{"formula": "ordered WSe1.5Te0.5", "sg": "Imm2, #44", "case": "ordering with Imm2 symmetry, 36% of pairs unlike", "xc": "optB88-vdW", "formation energy [eV/atom]": -0.38}
{"formula": "MgZnGe2O6", "sg": "R3, #146", "xc": "PBEsol", "formation energy [eV/atom]": -1.94}
{"formula": "Pb2Sn2Se3S", "sg": "I4/mmm, #139", "xc": "PBE", "formation energy [eV/atom]": -0.49}
{"formula": "tin lead germanide (Sn4PbGe3)", "sg": "Pm, #6", "xc": "r2SCAN+rVV10", "remark": "doubtful: it includes the strain energy of another functional's geometry", "formation energy [eV/atom]": 0.09}
{"formula": "hafnium cobalt nickel silicide (HfCoNiSi2)", "sg": "Cmme, #67", "xc": "PET-OMat-S (machine-learned potential)", "formation energy [eV/atom]": -0.74}
{"formula": "GeBi2SeTe3", "sg": "Imm2, #44", "xc": "PET-OMAD-S (machine-learned potential)", "formation energy [eV/atom]": -0.09}
{"formula": "gold dioxide (AuO2)", "sg": "P42/mnm, #136", "xc": "WC", "remark": "doubtful: it includes the strain energy of another functional's geometry", "formation energy [eV/atom]": 0.17}
{"formula": "Hf2NO", "sg": "R-3m, #166", "xc": "LDA", "formation energy [eV/atom]": -2.55}
{"formula": "Fe-Rh-Ni compound Fe5Rh4Ni", "sg": "P4/m, #83", "xc": "MACE-MPA-0 (machine-learned potential)", "formation energy [eV/atom]": -0.03}
{"formula": "ordered TaTe0.25Se1.75", "sg": "P3m1, #156", "xc": "MACE-MPA-0 (machine-learned potential)", "remark": "doubtful: it includes the strain energy of another functional's geometry", "formation energy [eV/atom]": -0.75}
{"formula": "PbTiO2Se", "sg": "P4/mmm", "xc": "PBEsol", "formation energy [eV/atom]": -1.62}
{"formula": "zinc tin sulfide (ZnSn3S4)", "sg": "R-3m, #166", "xc": "MACE-MPA-0 (machine-learned potential)", "formation energy [eV/atom]": -0.39}